DFT results

r²SCAN run on ScAl7N8 (Cm), point defect Pb_Sc, an ordered alloy finished: dNN(Pb–N) at q = +1 = 2.10 Å, Δr(Pb) from the lattice site, q = +1 = 0.05 Å, dNN(Pb–N) at q = 0 = 2.18 Å, Δr(Pb) from the lattice site, q = 0 = 0.10 Å, dNN(Pb–N) at q = -1 = 2.22 Å, Δr(Pb) from the lattice site, q = -1 = 0.19 Å